At the DD-PBE0 on HSE06 geometries level, a vacancy of Al next to a vacancy of O in θ-Al2O3 (space group C2/m) (charge -2, spin 1/2, on the Al site with 4 O at a mean 1.77 Å and the O site with 3 Al at a mean 1.83 Å, about Cs symmetry, nucleus: Al with 4 O at 1.75 to 1.81 Å, 3.29 Å from the atom with the most spin) (remark: the isotropic part lacks core polarization) shows a ²⁷Al Fermi contact coupling A_iso of 23.2 MHz and an axial part b of the aluminum-27 hyperfine interaction (A∥ = A_iso + 2b) of 1.39 MHz. At the DD-PBE0 on HSE06 geometries level, interstitial N in wurtzite AlN (space group P63mc) (charge +1, spin 1, about Cs symmetry, nucleus: Al with 4 N at 1.90 to 1.91 Å, 2.77 Å from the atom with the most spin) (remark: the isotropic part lacks core polarization) shows a ²⁷Al Fermi contact coupling A_iso of -2.27 MHz and an axial part b of the aluminum-27 hyperfine interaction (A∥ = A_iso + 2b) of 0.55 MHz.